Calculations on the recoil ejection of Al from the surface of clean Al(111) surface after addition of 4.8 O/nm² (kick along the outward normal to Al, 8 Al-Al and 2 Al-O bonds to the surface, 0.70 Å below the highest atom, 0.83 nm² cell at 0 K, one trajectory at 6.754 eV recoil) with r²SCAN molecular dynamics yield an E_⊥(Al) at t = 7.85 fs of 6.33 eV, an E_⊥(Al) at t = 15.95 fs of 5.93 eV, an E_⊥(Al) at t = 22.92 fs of 5.38 eV, an E_⊥(Al) at t = 31.96 fs of 4.34 eV, an E_⊥(Al) at t = 42.26 fs of 3.21 eV and an E_⊥(Al) at t = 52.21 fs of 2.36 eV.